With PBEsol ΔSCF on r2SCAN+rVV10 geometries, we obtain for a surface W atom (bonded to H and 10 W, and to C of the adsorbate; level with the adsorbate-free surface's top heavy atom; one of 3 alike) beside reacted AlEt3 (split into C2H5Al (on W) and 2 × C2H5 (on W)) on bare W(110) slab (coverage 0.88 per nm²) (remark: its lab check passed, but had no case like this; other products may be lower) an E_B(W 4f7/2) (E_F = 0, calibrated to one experimental line) of 31.26 eV and a W 4f7/2 chemical shift referenced to the substrate's own W 4f7/2 line of -0.13 eV.